First-principles data

HISS gives monoclinic Zr4V3CrGe4 (space group C2/m) a V/N of 16 A^3/atom.